Computed values

Sb4Se3Te3 (Immm) | DFT-PBEsol | electronic DOS in a window of about ±0.2 eV centered on the Fermi energy 0.590 states/eV per atom